Computed values

Compound, Space group, Case, Functional, Result
In2Si2O7, Fd-3m, "Hg substituting for In, 1 in 8", r²SCAN, net spin magnetic moment per cell 0.999 μB; highest spin magnetic moment among all atomic sites 0.117 μB
VRh, P4/mmm, "(101) surface, 6.5 Å film", rev-vdW-DF2, density of electronic states g(E) within roughly 0.2 eV on either side of the Fermi level 1.295 states/eV per atom
Ca₂YCu₄Ge₄, No. 12, "point defect La_{Ca}, site fraction 1/6", PBEsol, density of electronic states g(E) within roughly 0.4 eV on either side of the Fermi level 0.401 states/eV per atom
MgZn7SSe7, Cm, -, PBEsol, bulk modulus B_0 64 GPa